At the GGA-PBE level, Cr3BC2 (space group P63mc) shows a largest single-site spin moment (m_max) of 0.000 Bohr magnetons.
At the PBE+U level, CoFe3Tl4O8 (space group #3) shows a largest single-site spin moment (m_max) of 4.260 Bohr magnetons.